DFT results

Task: estimate the HSE06 result for the (100) surface of AlSb in P42/mnm (11.2 Å film).
Answer: ionization potential (IP) 5.37 eV
As measured, AlSb (phase not stated) has an ionisation energy of 5.22 eV (photothreshold).

Q: What does HISS give for the (110) surface of GaZnAg in I4mm (film 12.2 angstroms in thickness)?
A: The computed VBM–CBM gap is 0.00 eV.

Task: estimate the r2SCAN result for Zr2FePtSb2 in I-42d, #122 (remark: doubtful).
Answer: electron effective mass 1.95 mₑ

Q: What does r2SCAN give for a P substitutional on O (PO) in NbO in Pm-3m (4.17% P doping)?
A: The lattice constant a is 4.246 Å, the mean distance between the dopant and its 4 nearest neighbours is 2.308 Å and the relative change in volume per atom is 1.990 %.

Q: What does vdW-DF-C09 give for a Nb substitutional on Si (NbSi) in stannite-type ZnCu$_{2}$SiTe$_{4}$ (1/4 substitution) (remark: doubtful: it includes the strain energy of another functional's geometry)?
A: The ΔE$_{sub}$ is 0.76 eV.

Task: estimate the MACE-MPA-0 (machine-learned potential) result for PdCu3Ag5 in Imm2.
Answer: V/N 15.8 Å³/atom

Task: estimate the r2SCAN result for Y$_{5}$LaP$_{6}$ in C2/m.
Answer: average nearest-neighbor distance around P (CN = 6) 2.875 Å

Q: What does r2SCAN give for SnScO$_{2}$ in R-3m?
A: The density of states within about 0.2 eV of the Fermi energy is 0.098 states/eV per atom.

Q: What does PBEsol give for the (100) surface of Hg$_{4}$CdSTe$_{4}$ in Imm2 (film 9.0 angstroms in thickness)?
A: The E$_{surf}$ is 0.19 J/m^2.

Q: What does rVV10 give for a sheet of HfZr4Se10 in C2/m (1 layer)?
A: The ionization potential (IP) is 5.72 eV.

Task: estimate the PBEsol result for zircon-type VYbO$_{4}$ (remark: doubtful).
Answer: formation energy per atom -2.78 eV per atom

Q: What does r2SCAN give for AlSbO$_{4}$ in Pnc2?
A: The lattice constant a is 4.881 Å, the length of lattice vector b is 4.487 Å, the c is 5.513 Å, the ρ$_{calc}$ is 5.851 g/cm³, the mean distance to the closest neighbouring atom is 1.902 Å and the average nearest-neighbor distance around Al (CN = 6) is 1.932 Å.